Crystal, Case, Theory, Remark, Result
V_O near the HfO2/GaN(0001) interface, "depth 2.1 Å in a-HfO2 from interface 2 with the N face (000-1) of GaN, site with 3 Hf neighbours", HSE06 hybrid DFT, one site in one model; this method missed its lab check, transition level above valence band of GaN (+1/0) 2.88 eV; transition level below conduction band of GaN (+1/0) 0.33 eV; transition level above valence band of amorphous HfO2 (+1/0) 3.67 eV; transition level below conduction band of amorphous HfO2 (+1/0) 1.88 eV
N_O near the Al2SiO5/GaN(0001) interface, "in a-Al2SiO5, 0.8 Å from interface 1 with the Ga face (0001) of GaN, bonded to 2 Al and 1 Ga", HISS, one site in one model; the same calculation in HSE06 missed its lab check, transition level above valence band of GaN (0/-1) 2.65 eV
near-interface O vacancy complexed with 2 F atoms at SiO2/GaN(1-100), "d_int = 0.7 Å (in a-SiO2, from interface #1)", HISS, one site in one model; the same calculation in HSE06 missed its lab check, transition level above valence band of GaN (+1/0) 1.45 eV
Ga vacancy decorated with 2 H atoms near the Al2O3/GaN(0001) interface, 3.4 Å into the GaN from its (0001) gallium-face interface with Al2O3 (interface 1), HISS, one site in one model; a metastable level in HSE06; includes a wider rearrangement of the stack; an unsure charge correction; the same calculation in HSE06 missed its lab check, transition level above valence band of GaN (+5/+4) 0.72 eV
missing aluminum atom near the interface of Al0.5Ga0.5N coherently grown on GaN(0001), "distance 1.6 Å into the Al0.5Ga0.5N from interface 1, Ga-face GaN(0001) against Al0.5Ga0.5N, site coordinated by 4 N", HSE06 hybrid DFT, one site in one model; one charge is only metastable; the defect moves or rebonds away from this site; this method missed its lab check, transition level above valence band of GaN (+4/+3) -0.03 eV; transition level below conduction band of GaN (+4/+3) 3.24 eV; transition level above valence band of Al0.5Ga0.5N (+4/+3) 0.30 eV; transition level below conduction band of Al0.5Ga0.5N (+4/+3) 3.85 eV
"•N≡Si2Ga dangling bond with an added F, near the interface of Si3N4 on polar-face GaN", depth 1.1 Å in a-Si3N4 from interface 1 with the Ga face (0001) of GaN, HSE06 hybrid DFT, one site in one model; a lower structure may be missing; the passivant doesn't stay bonded at the defect; the defect moves or rebonds away from this site; this method missed its lab check, transition level above valence band of GaN (-1/-2) 1.66 eV
missing aluminum atom near the interface of Al0.25Ga0.75N coherently grown on GaN(0001), "Al0.25Ga0.75N side of interface 2, which is the N-polar (000-1) face of GaN, 6.1 Å in, 4 N nearest neighbours", HISS, one site in one model; a metastable level in HSE06; the defect moves or rebonds away from this site; a broken-symmetry spin state; the same calculation in HSE06 missed its lab check, transition level above valence band of GaN (+2/+1) 0.31 eV